DFT results

We ran r2SCAN+rVV10 on Ca2YCu4Ge4 (calcium yttrium copper germanide) [#12] and found that its electronic DOS in a window of about ±0.4 eV centered on the Fermi energy is 0.383 states/eV per atom.

We ran TM on Cl substituting for Se (site 3 of 3) in Sb4Se3 [#12] (1 out of 18) and found that its electronic DOS in a window of about ±0.4 eV centered on the Fermi energy is 0.222 states/eV per atom.